DFT (PBEsol) predicts that Al3 Cu1 Pt1 (I4mm, No. 107) has a density ρ of 7.936 g/cc, a mean nearest-neighbour distance of 2.623 Å, a unit-cell parameter a of 2.813 Å, a cell length c of 17.96 Å and an avg. NN distance at the Pt site (13 neighbors) of 2.775 Å.
DFT (PBE) predicts that Co2 Ni1 Ru1 Si4 (R-3m, No. 166) (uniaxial [11-20] strain of -3.6%) has a cell length c of 20.01 Å, a density ρ of 7.133 g/cc, a mean nearest-neighbour distance of 2.388 Å, a shortest Si–neighbor distance in the first coordination shell of 2.357 Å, a longest Si bond length in the first coordination shell of 3.017 Å and a mean transverse strain ε_trans of 1.483 %.
SevenNet-l3i5 (machine-learned potential) gives MgHf2O5 (Cmcm) a minimum optical phonon frequency ω_min at the Γ point (imaginary modes negative) of 63.07 1/cm.
DFT (PBEsol) predicts that Co1 Fe1 Ni1 Pt1 (Pmmm, No. 47) (uniaxial [010] strain of +2%) has a density of electronic states g(E) within roughly 0.2 eV on either side of the Fermi level of 0.714 states/eV per atom, a mean Fermi velocity ⟨vF⟩ of 3.468 10⁵ m/s, a spin polarisation in the vicinity of the Fermi level of -42.38 %, a highest spin magnetic moment among all atomic sites of 2.852 μB, a ΔE vs. the undeformed cell of 2.650 meV/atom and a uniaxial stress (tension positive) of 3.692 GPa.